First-principles data

ordered K<sub>0.25</sub>Na<sub>0.75</sub>Cl [Cmmm] / HSE / computed bandgap energy 6.4 eV
TeSe<sub>2</sub> [R-3m] / HSE / computed bandgap energy 0.4 eV
Mn-In compound MnIn<sub>12</sub> [Im-3] / r²SCAN / computed bandgap energy 0.0 eV
ScInTe<sub>3</sub> (scandium indium telluride) [Cmc2<sub>1</sub>] / GW (G0W0 from r2SCAN) / computed bandgap energy 1.5 eV
AgMgAlCl<sub>6</sub> (silver magnesium aluminum chloride) [P-31c] / HSE / computed bandgap energy 4.7 eV
ordered SrPd<sub>2</sub>Sb<sub>1.5</sub>P<sub>0.5</sub> [P-4m2] / HSE / computed bandgap energy 0.0 eV
La2NiO3F2 [Cccm] / HSE / computed bandgap energy 4.4 eV
Li<sub>4</sub>Tb<sub>3</sub>SbS<sub>8</sub> [R-3m] / r²SCAN (remark: 4f levels left out) / computed bandgap energy 1.9 eV